Calculated properties

[HISS] diamond-cubic Ge in Fd-3m, Cr on Ge's site, net spin 2 μB at charge 0 and 3 μB at charge -1 (remark: may be a broken-symmetry spin state; such values missed their lab check): emission FWHM at 0 K for hole capture in charge state -1 = 0.09 eV
[scalar-relativistic PBE0] isolated system of one neutral manganese atom and one neutral mercury atom, zero of energy at infinitely separated atoms, lowest electronic state obtained (remark: not checked against measurements): interatomic potential energy U(r) at r = 1.3 Å = 51.45 eV, interatomic potential energy U(r) at r = 1.4 Å = 35.29 eV, interatomic potential energy U(r) at r = 1.5 Å = 24.39 eV, interatomic potential energy U(r) at r = 1.6 Å = 16.62 eV, interatomic potential energy U(r) at r = 1.8 Å = 7.707 eV, interatomic potential energy U(r) at r = 2 Å = 3.562 eV
[rev-vdW-DF2] single W-for-Al substitution in the uppermost atomic plane of Al(111): height of the tungsten atom over the uppermost atoms of the pristine surface = -0.31 angstrom, shift of W from its lattice site = 0.31 angstrom, shortest W–Al distance = 2.64 angstrom, atoms-in-molecules (AIM) charge of tungsten = -2.15 e, maximum relaxation distance of any host atom = 0.09 angstrom
[scalar-relativistic PBE0] isolated system of one neutral silicon atom and one neutral iridium atom, zero of energy at infinitely separated atoms, lowest electronic state obtained (remark: not checked against measurements): interatomic potential energy U(r) at r = 0.6 Å = 844.8 eV, interatomic potential energy U(r) at r = 0.7 Å = 498.2 eV, interatomic potential energy U(r) at r = 0.8 Å = 304.8 eV
[DFT (r2SCAN)] V_O defect in amorphous In-Ga-Zn oxide, In/Ga/Zn = 4/2/3, O-site average, local bonding environment 2 In/1 Ga/1 Zn (remark: a learned potential made the glass; not checked against measurements): relative energy with respect to the average oxygen site, charge +2 = -0.12 eV
[rev-vdW-DF2//r2SCAN+rVV10] RuCp2 adsorbed on hydroxylated monoclinic HfO2(-111), with 2.3 terminal OH, 2.3 bridging OH and 2.3 H2O per nm², intact molecule, surface coverage 0.76 nm^-2 (remark: not checked against measurements): E_ads (negative for stable adsorption) = -0.60 eV
[r2SCAN+rVV10] GaCl₃ on β-Si₃N₄(0001) with surface coverages of 6.0 NH₂/nm² and 6.0 NH/nm², intact molecule, surface coverage 0.67 nm^-2: Bader charge on the adsorbate (net, positive for electron loss) = -0.21 e, adsorbate-induced shift of the vacuum level = 1.41 eV
[r2SCAN+rVV10] initially bare MgO(100), after adsorbing 2.8 HBr per nm², 1.41 nm² cell (remark: a rebuilt layer, which a real surface needn't reach): mean net Bader charge before modification, lifted surface Mg atoms bonded to 4 added Br atoms = 1.74 e, mean q_Bader(Mg) after modification, lifted surface Mg bonded to 4 added Br atoms = 1.71 e, d_avg of uncleaved magnesium–oxygen back bonds before the surface is modified (surface Mg subsequently raised and coordinated by 4 added Br) = 2.098 angstrom, mean d(Mg–O) of intact back bonds after modification (lifted surface Mg bearing 4 added Br) = 2.037 angstrom
[DD-RSH-CAM] ordered Ga₀.₁₂₅Al₀.₈₇₅N in Cm, #8, cobalt dopant on a gallium site (CoGa), atomically ordered alloy (remark: this method missed its lab check on levels): zero-phonon line for electron capture in charge state 0 = 3.53 eV, Franck–Condon shift for electron capture at charge 0 = 0.75 eV, average phonon energy for electron capture in charge state 0 = 90 meV, HR factor S, lower limit (e⁻ capture, charge state 0) = 8.3, classical energy barrier to non-radiative electron capture by the defect in charge state 0 = 2.58 eV, PL peak position for radiative electron capture by the 0 charge state = 2.78 eV
[r2SCAN ΔSCF on r2SCAN+rVV10 geometries] adsorbate-free Co(0001), surface Co atom (bonded to 9 Co, and to O of the adsorbate; 0.1 Å above the adsorbate-free surface's top heavy atom; one of 3 alike) beside reacted MoO2Cl2 (split into ClMoO2 (on Co) and Cl (on Co)), 1.19 nm⁻² coverage (remark: its lab check passed, but had no case like this; its calibration, in a metal, may not carry over; other products may be lower; about the mean of a spin-split line): binding energy E_b of the cobalt 2p3/2 level with respect to the Fermi energy after calibration to one experimental line = 778.27 eV
[r2SCAN+rVV10] B/La co-substituted wurtzite AlN with cation-site fractions of 4.17% B and 4.17% La, fully relaxed, single Al₄₄B₂La₂N₄₈ SQS, single domain: clamped-ion piezoelectric coefficient e33 = -0.49 C m⁻², internal-strain part of the piezoelectric stress constant e33 = 2.06 C m⁻², elastic constant C33 without internal-strain relaxation = 463 GPa
[ωB97M-V/SMD//B3LYP-D4 with 12 explicit outer waters] the aqueous equilibrium [Au(H2O)4]³⁺ + C5H7O2⁻ ⇌ [Au(C5H7O2)(H2O)3]²⁺ + H2O, ligand, in any protonation state: acetylacetonate (remark: this method missed its lab check; the method's mean absolute error on like measurements is 1.8 log units): log10 of the complex formation constant at 25 °C = 24.1, Δ_rG⦵(25 °C) = -137.7 kJ/mol
[DFT (PBEsol)] polar orthorhombic (Pca21) ZrO2 with Pr on 6.25% of the cation sites and compensating vacancies on 1.56% of the O sites, stress-free, one quasi-random Zr30Pr2O63 cell, single domain, axis 1 the long one and 3 along the polarization as counted from fluorite (remark: not checked against measurements): piezoelectric coefficient e33 = -1.62 C m⁻², piezoelectric coefficient e31 = -1.42 C m⁻², piezoelectric coefficient e32 = -1.79 C m⁻², piezoelectric coefficient e15 = -0.25 C m⁻², piezoelectric coefficient e24 = 0.74 C m⁻²
[optB88-vdW//rev-vdW-DF2] CH₃C(CH₂)OH* on Al-terminated RuAl(100) (remark: the same calculation in rev-vdW-DF2 missed its lab check): adsorption energy (negative values indicate binding) = -1.48 eV, formation energy taking CH₄(g), H₂O(g) and H₂(g) as reference states = 1.83 eV
[PBE0-D3(BJ)//ωB97X-D3(BJ)] loss of O⁻ from ReOF₃ on gas-phase electron attachment to leave neutral ReF₃ (remark: not checked against measurements): 0 K thermochemical threshold energy = 4.78 eV
[scalar-relativistic Hartree-Fock] isolated system of one neutral neon atom and one neutral tellurium atom, zero of energy at infinitely separated atoms, lowest electronic state obtained (remark: not checked against measurements): interatomic potential energy U(r) at r = 1.1 Å = 56.92 eV, interatomic potential energy U(r) at r = 1.2 Å = 36.15 eV, interatomic potential energy U(r) at r = 1.3 Å = 23.45 eV, interatomic potential energy U(r) at r = 1.4 Å = 15.62 eV, interatomic potential energy U(r) at r = 1.5 Å = 10.72 eV, interatomic potential energy U(r) at r = 1.6 Å = 7.629 eV